{"formula": "Mn-Ni-Cu compound MnNi5Cu6", "sg": "Immm", "case": "at 3 gigapascals", "xc": "DFT (PBEsol)", "density of electronic states g(E) within roughly 0.4 eV on either side of the Fermi level [states/eV per atom]": 1.002, "spin polarization ratio near the Fermi energy [%]": -13.84, "maximum atom-resolved spin moment [Bohr magnetons]": 3.344}
{"formula": "Sc-Ni-Co compound ScNi4Co", "sg": "F-43m", "xc": "SevenNet-l3i5 (machine-learned potential)", "lowest zone-centre optic mode frequency (negative when imaginary) [cm-1]": 96.54}
{"formula": "SrAg2SiO3Se", "sg": "P1", "xc": "TPSS", "hole effective mass mh* harmonically averaged over directions [m_e]": 0.760}
{"formula": "LaYO3 (lanthanum yttrium oxide)", "sg": "P-6m2", "case": "(0001) plane strained biaxially by -1.6%", "xc": "DFT (PBEsol)", "V/N [Å3/atom]": 20}
{"formula": "Ba3Sc4O9", "sg": "R-3", "xc": "rigid-ion Morse (force field)", "V/N [Å3/atom]": 15}
{"formula": "Ti-Sn compound Ti3Sn", "sg": "Cmcm", "case": "(001) plane strained biaxially by -3%", "xc": "vdW-DF-cx", "density of electronic states g(E) within roughly 0.2 eV on either side of the Fermi level [states/eV per atom]": 0.939, "energy difference ΔE with respect to the unstrained lattice [meV atom⁻¹]": 25.84, "average in-plane stress (tensile positive) [GPa]": -8.374}
{"formula": "Y3Au2Pd3", "sg": "P-62m", "xc": "PET-OMat-S (machine-learned potential)", "V/N [Å3/atom]": 21}
{"formula": "Au-In compound Au3In2", "sg": "P-3m1", "xc": "PBEsol+D3", "density of electronic states g(E) within roughly 0.2 eV on either side of the Fermi level [states/eV per atom]": 0.268}
{"formula": "In2ZnMg3P2N8", "sg": "P1", "xc": "HSE06 hybrid DFT", "calculated bandgap energy [eV]": 3.2}
{"formula": "Cd2Hg2SeTe3", "sg": "P3m1", "xc": "r2SCAN meta-GGA", "formation energy from the elements [eV/atom]": -0.4}
{"formula": "BeMn3Te4 (beryllium manganese telluride)", "sg": "P-4m2", "case": "at the lattice parameters of BeZn3Te4", "xc": "DFT (PBEsol)", "total magnetic moment per atom [Bohr magnetons per atom]": 1.8}
{"formula": "Sc3Cd2In", "sg": "P4/mmm", "case": "-1.2% biaxial strain in the (100) plane", "xc": "r2SCAN meta-GGA", "calculated bandgap energy [eV]": 0.0}
{"formula": "PbCdZnSe3 (lead cadmium zinc selenide)", "sg": "P3m1", "xc": "GLLB-SC", "calculated Eg (direct) [eV]": 2.213}
{"formula": "LuFeGe2 (lutetium iron germanide)", "sg": "Cmcm", "xc": "MACE-MPA-0 (machine-learned potential)", "V/N [Å3/atom]": 18}
{"formula": "AgIn8Bi2", "sg": "C2/m", "case": "-3.6% biaxial strain in the (100) plane, other dimensions held", "xc": "DFT (PBEsol)", "mean NN distance [angstrom]": 3.011, "smallest first-neighbour distance of bismuth [angstrom]": 3.161, "longest Bi bond length in the first coordination shell [angstrom]": 3.847}
{"formula": "Al6NP4As", "sg": "P3m1", "case": "at 8 gigapascals", "xc": "HSE06 hybrid DFT", "calculated bandgap energy [eV]": 1.1}
{"formula": "Sb3AsSeS2", "sg": "Cm", "xc": "r²SCAN+rVV10", "remark": "doubtful: two programs disagree under rev-vdW-DF2", "V/N [Å3/atom]": 28}
{"formula": "CoSr2O2Cl2", "sg": "I4/mmm", "xc": "rev-vdW-DF2", "density of electronic states g(E) within roughly 0.2 eV on either side of the Fermi level [states/eV per atom]": 0.455, "spin polarization ratio near the Fermi energy [%]": -79.75, "maximum atom-resolved spin moment [Bohr magnetons]": 1.989}
{"formula": "Kr", "sg": "P6_3/mmc", "xc": "r²SCAN+D4", "calculated Eg (direct) [eV]": 8.068, "experiment": "Kr (solid, Fm-3m): band gap 11.6 eV (single crystal)"}
{"formula": "ScYAl2O6", "sg": "P-3m1", "xc": "DFT-LDA", "V/N [Å3/atom]": 11}
{"formula": "Nb", "sg": "Im-3m", "xc": "PBEsol+SOC", "density of electronic states g(E) within roughly 0.2 eV on either side of the Fermi level [states/eV per atom]": 1.548, "average Fermi velocity [10⁵ m/s]": 5.520}
{"formula": "ZrNbMo2Si2 (zirconium niobium molybdenum silicide)", "sg": "Pmn2_1", "xc": "DFT (PBEsol)", "K0 [GPa]": 209}
{"formula": "Ag-Pd-Zn compound AgPd2Zn", "sg": "Fm-3m", "case": "initially in the Fm-3m phase", "xc": "r²SCAN+SOC", "V/N [Å3/atom]": 15}
{"formula": "AgC2N3", "sg": "Pnma", "case": "(100) plane strained biaxially by +2.4%", "xc": "DFT-LDA", "calculated Eg (direct) [eV]": 3.543}
{"formula": "In4GaAs4P", "sg": "R3m", "xc": "rSCAN", "remark": "doubtful: it includes the strain energy of another functional's geometry", "formation energy from the elements [eV/atom]": -0.4}
{"formula": "C5H8N4O4", "sg": "Cc", "case": "at 6 GPa", "xc": "DFT-LDA", "hole effective mass mh* harmonically averaged over directions [m_e]": 2.232}
{"formula": "CdMnSe2 (cadmium manganese selenide)", "sg": "Cm", "case": "(001) plane strained biaxially by -1.6%", "xc": "mBJ", "CBM effective mass [m_e]": 0.28}
{"formula": "RbLiCoSe2", "sg": "I-4m2", "case": "on the lattice of RbLiCdSe2", "xc": "DFT (PBEsol)", "density of electronic states g(E) within roughly 0.2 eV on either side of the Fermi level [states/eV per atom]": 0.538, "spin polarization ratio near the Fermi energy [%]": -68.61, "G_VRH [GPa]": 9.53, "isotropic Young's modulus in the Voigt–Reuss–Hill (VRH) scheme [GPa]": 23.15, "elastic stiffness c11 [GPa]": 44.26, "elastic stiffness c12 [GPa]": -0.23}
{"formula": "Ni-Cu-Al compound Ni2CuAl4", "sg": "R-3m", "xc": "DFT (PBEsol)", "V/N [Å3/atom]": 15}
{"formula": "InAl5P2As4", "sg": "Cm", "xc": "PET-MAD-S 1.6 (machine-learned potential)", "V/N [Å3/atom]": 23}
{"formula": "Ni-Ag-In-Bi compound NiAg3InBi", "sg": "P3m1", "xc": "PET-OMat-S (machine-learned potential)", "remark": "without LO-TO splitting", "top zone-centre optical mode [cm-1]": 153}
{"formula": "Ir-Ni-Cd compound Ir3Ni3Cd2", "sg": "Pmmm", "xc": "r2SCAN meta-GGA", "total magnetic moment per atom [Bohr magnetons per atom]": 0.3}